ordered Hg₀.₇₅Cd₀.₂₅O (I4̄2m, no. 121) by r2SCAN => E_form -0.44 eV/atom
In₈Te₁₂S₃ (C2/c, no. 15) by r2SCAN+rVV10 => E_form -0.46 eV/atom
LuNiZnSi2 (I-4m2) by r2SCAN => E_form -0.62 eV/atom
Be₂Si₈C₉ (P4̄m2, no. 115) by r2SCAN => E_form -0.28 eV/atom
Mg3VO4 (Cmmm) by r2SCAN+U => E_form -2.81 eV/atom
SrGe₇N₁₀ (Pc, no. 7) by HSE06 => E_form -0.17 eV/atom
Cd2AuGaTe4 (I-42m) by HSE06+D3 => E_form -0.34 eV/atom
Be4SiO3N2 (I-4m2) by HSE06 => E_form -2.21 eV/atom
Y₃Cu₃O₈ (P2₁, no. 4) by r2SCAN => E_form -2.40 eV/atom
Bi₄O₄SeCl₂ (I4/mmm, no. 139) by HSE06 => E_form -1.08 eV/atom
FeTe (I4̄m2, no. 119) by r2SCAN+rVV10 => E_form 0.09 eV/atom
SnSe2 (I-42d) by r2SCAN+rVV10 => E_form -0.38 eV/atom; vs experiment: SnSe2 (P-3m1): formation enthalpy = -124.7 kJ/mol (298 K)
Al₆As₄O₁₅ (C222₁, no. 20) by r2SCAN => E_form -2.47 eV/atom
Co4Mn19S14 (Amm2) by r2SCAN => E_form -0.85 eV/atom
IrTe₂ (Pnma, no. 62) by vdW-DF-cx => E_form -0.24 eV/atom
ScTiH₃ (P4/nmm, no. 129) by LDA => E_form -0.67 eV/atom
CaLaAl₄Si₄ (P3̄m1, no. 164) by r2SCAN => E_form -0.41 eV/atom
GeNb₂O₆ (C2/c, no. 15) by r2SCAN+rVV10 => E_form -2.58 eV/atom
(SF₃)(BF₄) (R3m, no. 160) by r2SCAN+rVV10 => E_form -2.38 eV/atom; vs experiment: (SF3)(BF4) (phase not stated): formation enthalpy = -2025 kJ/mol (298 K)
Mo₂O₃N (P2₁, no. 4) by r2SCAN => E_form -1.63 eV/atom
Nb₃V₂O₆ (R3, no. 146) by r2SCAN+U => E_form -2.41 eV/atom
ScHf2ZrOs4 (I4/mmm) by r2SCAN => E_form -0.68 eV/atom
Ca3LaO4 (Pm-3m) by r2SCAN => E_form -3.08 eV/atom
PdBe₅ (F4̄3m, no. 216) by r2SCAN => E_form -0.32 eV/atom